DFT results

At the r2SCAN+U level, GaVO3 (space group P21/m) shows a mean Bader charge (Ga) of 1.96 e, a mean Bader charge (V) of 1.94 e and a mean Bader charge (O) of -1.30 e.
At the r2SCAN level, Li₃Nb₄O₁₂ (space group P1, no. 1) shows a shear modulus of 59.3 GPa, a Young's modulus of 148 GPa, a Poisson ratio of 0.25, a density of 4.51 g/cm³, a hydrostatic bulk modulus of 95.4 GPa and a universal anisotropy index of 0.27.
According to r2SCAN, ordered Zr₀.₁₂₅Ti₀.₈₇₅N (space group Fm3̄m, no. 225) has an electrons per atom (filled shells, Zr 4d) of 2.4, a band centre from the Fermi level (filled shells, Zr 4d) of -4.91 eV, an electrons per atom (filled shells, Ti 3d) of 2.5, a band centre from the Fermi level (filled shells, Ti 3d) of -3.96 eV, an electrons per atom (filled shells, N 2p) of 4.2 and a band centre from the Fermi level (filled shells, N 2p) of -5.48 eV.
According to r2SCAN+U, Ga2V2O7 (space group C2/c) has a magnetisation of 0.18 T.
At the r2SCAN+U level, NaPuVCl₆ (space group P3̄1c, no. 163) shows a sizes of spin moments (with spin-orbit coupling, Pu) of 4.56 μB and a sizes of spin moments (with spin-orbit coupling, V) of 2.50 μB.
At the r2SCAN level, TaRh₄Zn₃ (space group P4/mmm, no. 123) shows a mean interband ε2 from 800 to 2500 nm of 27.
According to r2SCAN, EuMgH4 (space group Cmc21) has a gap slope with pressure of -41.1 meV/GPa, a calculated gap slope with log volume of 1.70 eV, a calculated least direct gap slope with log volume of 1.15 eV, a log moment slope with log volume of 0.01 and a hydrostatic bulk modulus of 41.3 GPa.
According to r2SCAN, MgAu₃In (space group P2₁/m, no. 11) has an energy of formation of -0.3 eV/atom.
According to r2SCAN, Ti3Fe2In (space group P4/mmm) has a colour CIELAB (L*) of 77, a colour CIELAB (a*) of 1, a colour CIELAB (b*) of 4 and a colour CIELAB (C*) of 5.
At the r2SCAN shifted to the HSE06 gap + spin-orbit coupling level, TlHIF7 (space group P-1) shows a refractive index at 589 nm (at 52° from c) of 1.65, a refractive index at 589 nm (at 31° from a) of 1.71 and a refractive index at 589 nm (at 18° from b) of 1.74.
At the r2SCAN level, Hf5Rh2In4 (space group Pbam) shows a mean Bader basin volume (Hf) of 16.2 Å³, a mean Bader basin volume (Rh) of 22.4 Å³ and a mean Bader basin volume (In) of 23.7 Å³.
At the r2SCAN level, Ga₃O₃(PO₄) (space group R3m, no. 160) shows an electron density of states mass of 0.36 m_e, an effective density of conduction states at 300 K of 5.4e+18 per cm³, a distance to the next conduction band of 4.04 eV, a hole mass of 3.5 m_e, a hole density of states mass of 8.9 m_e and an effective density of valence states at 300 K of 6.7e+20 per cm³.
At the r2SCAN level, TiVMoRh (space group F4̄3m, no. 216) shows a nearest neighbours (Ti–Mo) of 2.65 Å, a nearest neighbours (Ti–Rh) of 2.65 Å and a nearest neighbours (V–Mo) of 2.65 Å.
According to r2SCAN+rVV10, C₁₁H₁₆ClNO₂ (space group P1̄, no. 2) has a field gradient Vzz (N) of -2.58 ×10²¹ V/m², a field gradient's asymmetry (N) of 0.16, a quadrupole coupling size (N) of 1.27 MHz, a highest NQR line (N) of 1.01 MHz, a field gradient Vzz (Cl) of 2.92 ×10²¹ V/m² and a field gradient's asymmetry (Cl) of 0.28.
According to r2SCAN, NdCoAsO (space group P4/nmm, no. 129) has an interband ε2 (3 eV) of 3.7 and an interband ε2 (5 eV) of 7.5.
According to r2SCAN shifted to the HSE06 gap, apatite-type Ca₅V₃O₁₂Cl has a refractive index at 589 nm (across c) of 1.96 and a refractive index at 589 nm (along c) of 1.94.